Task: estimate the r2SCAN+rVV10 result for a parallel bilayer of InSe in AbbA AbbA stacking (under a vertical pressure of 0.5 GPa, sites lettered from the bottom, anions in capitals) (remark: not checked against measurements).
Answer: energy (enthalpy) relative to AbbA BccB stacking 118.01 meV per unit cell and interlayer spacing between the facing atomic planes 3.753 Å